DFT results

[optB88-vdW//rev-vdW-DF2] elementary step *HCOOH → *HCOO + *H on Rh(111) in the presence of 1.9 adsorbed MeCp per nm², surface cell area 1.57 nm² (remark: the same calculation in rev-vdW-DF2 missed its lab check on clean surfaces' barriers): energy barrier for the surface reaction from the adsorbed initial state = 0.19 eV, reverse activation barrier from the separately adsorbed products = 0.99 eV
[optB88-vdW//rev-vdW-DF2] the reaction Ru(Me-amd)2(CO)2* → Ru(Me-amd)(CO)2* + Me-amd* on Ru(0001) precovered with 1.3 Me-amd per nm², 1.59 nm² cell, Me-amd: N,N'-dimethylacetamidinate (remark: the same calculation in rev-vdW-DF2 missed its lab check on clean surfaces' barriers; the search may have missed a lower arrangement of the layer): energy barrier for the surface reaction from the adsorbed initial state = 0.40 eV, transition-state energy referenced to the vapour-phase reactant = -3.99 eV
[RPBE//rev-vdW-DF2] the reaction N2O* → N2* + O* on Ir(111) precovered with 1.9 hfac per nm², 1.61 nm² cell, hfac: hexafluoroacetylacetonate (remark: the reactant is unbound in this method, so this means little; the top lies below the separated reactants or products): energy barrier for the surface reaction from the adsorbed initial state = -0.31 eV
[RPBE//rev-vdW-DF2] CCHCHCHCHC* dissociation to CCHCHCCHC* + H* on the RuAl(110) surface exposing both Al and Ru: energy barrier for the surface reaction from the adsorbed initial state = 0.84 eV